Task: estimate the AMSET without the carriers' screening of phonons (r²SCAN's bands fitted to HSE06's, with spin-orbit coupling) result for ZnWN₂ [P6₃/mmc, No. 194].
Answer: mobility of holes at 600 K by AMSET 20 cm²/(V s), peak power factor with holes at 600 K by AMSET 7.5 μW/(cm K²), Seebeck coefficient with 10¹⁹ holes per cm³ at 600 K by AMSET 317 μV/K, peak figure of merit with holes at 600 K for an assumed lattice 0.29, mobility of holes at 600 K by AMSET along the second-best axis 21 cm²/(V s) and rate at which polar phonons scatter holes in the pure crystal at 600 K 145.5 per ps

Task: estimate the AMSET without the carriers' screening of phonons (r²SCAN's bands fitted to HSE06's, with spin-orbit coupling) result for InGa₃N₄ [Cm, No. 8].
Answer: mobility of holes at 600 K by AMSET 11 cm²/(V s), peak power factor with holes at 600 K by AMSET 11.6 μW/(cm K²), Seebeck coefficient with 10¹⁹ holes per cm³ at 600 K by AMSET 428 μV/K, peak figure of merit with holes at 600 K for an assumed lattice 0.41, mobility of holes at 600 K by AMSET along the second-best axis 8 cm²/(V s) and rate at which polar phonons scatter holes in the pure crystal at 600 K 101.5 per ps

Task: estimate the AMSET without the carriers' screening of phonons (r²SCAN's bands fitted to HSE06's, with spin-orbit coupling) result for CuAu-ordered CuInS2 [P-4m2].
Answer: mobility of holes at 600 K by AMSET 16 cm²/(V s), peak power factor with holes at 600 K by AMSET 30.8 μW/(cm K²), Seebeck coefficient with 10¹⁹ holes per cm³ at 600 K by AMSET 505 μV/K, peak figure of merit with holes at 600 K for an assumed lattice 1.02, mobility of holes at 600 K by AMSET along the second-best axis 17 cm²/(V s) and rate at which polar phonons scatter holes in the pure crystal at 600 K 107.5 per ps

Task: estimate the AMSET without the carriers' screening of phonons (r²SCAN's bands fitted to HSE06's, with spin-orbit coupling) result for Tl2CuZnScTe4 [R3m] (temperature: 600, bands: hse06, carriers: holes, doping: 19).
Answer: mobility of holes at 600 K by AMSET 23 cm²/(V s), mobility of holes at 600 K by AMSET along the second-best axis 29 cm²/(V s), share of polar phonons in the pure crystal's scattering of holes at 600 K 96 %, rate at which polar phonons scatter holes in the pure crystal at 600 K 175.5 per ps, mobility with 10¹⁹ holes per cm³ at 600 K by AMSET 21 cm²/(V s) and conductivity with 10¹⁹ holes per cm³ at 600 K by AMSET 34 S/cm

Q: What does AMSET without the carriers' screening of phonons (r²SCAN's bands fitted to HSE06's, with spin-orbit coupling) give for LiHfZrIr₂CuSn₂ [R3m, No. 160] (temperature: 600, bands: hse06, carriers: holes, doping: 19)?
A: The mobility of holes at 600 K by AMSET is 19 cm²/(V s), the mobility of holes at 600 K by AMSET along the second-best axis is 19 cm²/(V s), the share of polar phonons in the pure crystal's scattering of holes at 600 K is 92 %, the rate at which polar phonons scatter holes in the pure crystal at 600 K is 98.0 per ps, the mobility with 10¹⁹ holes per cm³ at 600 K by AMSET is 18 cm²/(V s) and the conductivity with 10¹⁹ holes per cm³ at 600 K by AMSET is 29 S/cm.

Q: What does AMSET without the carriers' screening of phonons (r²SCAN's bands fitted to HSE06's, with spin-orbit coupling) give for CsCuO₂ [Cmcm, No. 63] (temperature: 600, bands: hse06, carriers: holes, doping: 19)?
A: The mobility of holes at 600 K by AMSET is 0.0 cm²/(V s), the mobility of holes at 600 K by AMSET along the second-best axis is 0.0 cm²/(V s), the share of polar phonons in the pure crystal's scattering of holes at 600 K is 99 %, the rate at which polar phonons scatter holes in the pure crystal at 600 K is 1242.8 per ps, the mobility with 10¹⁹ holes per cm³ at 600 K by AMSET is 0.0 cm²/(V s) and the conductivity with 10¹⁹ holes per cm³ at 600 K by AMSET is 1 S/cm.

Task: estimate the AMSET without the carriers' screening of phonons (r²SCAN's bands fitted to HSE06's, with spin-orbit coupling) result for Cu2HgTiTe4 [P-42m] (temperature: 600, bands: hse06, carriers: holes, doping: 19).
Answer: mobility of holes at 600 K by AMSET 42 cm²/(V s), mobility of holes at 600 K by AMSET along the second-best axis 37 cm²/(V s), share of polar phonons in the pure crystal's scattering of holes at 600 K 96 %, rate at which polar phonons scatter holes in the pure crystal at 600 K 62.0 per ps, mobility with 10¹⁹ holes per cm³ at 600 K by AMSET 33 cm²/(V s) and conductivity with 10¹⁹ holes per cm³ at 600 K by AMSET 52 S/cm

Task: estimate the AMSET without the carriers' screening of phonons (r²SCAN's bands fitted to HSE06's, with spin-orbit coupling) result for CaSn₄Te₅ [I4/m, No. 87] (temperature: 600, bands: hse06, carriers: holes, doping: 19).
Answer: mobility of holes at 600 K by AMSET 139 cm²/(V s), mobility of holes at 600 K by AMSET along the second-best axis 137 cm²/(V s), share of polar phonons in the pure crystal's scattering of holes at 600 K 95 %, rate at which polar phonons scatter holes in the pure crystal at 600 K 66.2 per ps, mobility with 10¹⁹ holes per cm³ at 600 K by AMSET 134 cm²/(V s) and conductivity with 10¹⁹ holes per cm³ at 600 K by AMSET 215 S/cm

Task: estimate the AMSET without the carriers' screening of phonons (r²SCAN's bands fitted to HSE06's, with spin-orbit coupling) result for GeAsTe3 [R-3] (temperature: 600, bands: hse06, carriers: holes, doping: 19).
Answer: mobility of holes at 600 K by AMSET 14 cm²/(V s), mobility of holes at 600 K by AMSET along the second-best axis 13 cm²/(V s), share of polar phonons in the pure crystal's scattering of holes at 600 K 96 %, rate at which polar phonons scatter holes in the pure crystal at 600 K 139.8 per ps, mobility with 10¹⁹ holes per cm³ at 600 K by AMSET 13 cm²/(V s) and conductivity with 10¹⁹ holes per cm³ at 600 K by AMSET 21 S/cm

Q: What does AMSET without the carriers' screening of phonons (r²SCAN's bands fitted to HSE06's, with spin-orbit coupling) give for Y4NiRh3BiTe3 [R3m] (temperature: 600, bands: hse06, carriers: holes, doping: 19)?
A: The mobility of holes at 600 K by AMSET is 266 cm²/(V s), the mobility of holes at 600 K by AMSET along the second-best axis is 310 cm²/(V s), the share of polar phonons in the pure crystal's scattering of holes at 600 K is 96 %, the rate at which polar phonons scatter holes in the pure crystal at 600 K is 25.0 per ps, the mobility with 10¹⁹ holes per cm³ at 600 K by AMSET is 186 cm²/(V s) and the conductivity with 10¹⁹ holes per cm³ at 600 K by AMSET is 298 S/cm.

Q: What does AMSET without the carriers' screening of phonons (r²SCAN's bands fitted to HSE06's, with spin-orbit coupling) give for Ag₂GeTeSe₂ [Cmc2₁, No. 36] (temperature: 600, bands: hse06, carriers: holes, doping: 19)?
A: The mobility of holes at 600 K by AMSET is 35 cm²/(V s), the mobility of holes at 600 K by AMSET along the second-best axis is 26 cm²/(V s), the share of polar phonons in the pure crystal's scattering of holes at 600 K is 91 %, the rate at which polar phonons scatter holes in the pure crystal at 600 K is 80.0 per ps, the mobility with 10¹⁹ holes per cm³ at 600 K by AMSET is 27 cm²/(V s) and the conductivity with 10¹⁹ holes per cm³ at 600 K by AMSET is 44 S/cm.

Q: What does AMSET without the carriers' screening of phonons (r²SCAN's bands fitted to HSE06's, with spin-orbit coupling) give for LiHfPdIn [F4̄3m, No. 216] (temperature: 600, bands: hse06, carriers: holes, doping: 19)?
A: The mobility of holes at 600 K by AMSET is 67 cm²/(V s), the mobility of holes at 600 K by AMSET along the second-best axis is 67 cm²/(V s), the share of polar phonons in the pure crystal's scattering of holes at 600 K is 93 %, the rate at which polar phonons scatter holes in the pure crystal at 600 K is 45.5 per ps, the mobility with 10¹⁹ holes per cm³ at 600 K by AMSET is 58 cm²/(V s) and the conductivity with 10¹⁹ holes per cm³ at 600 K by AMSET is 94 S/cm.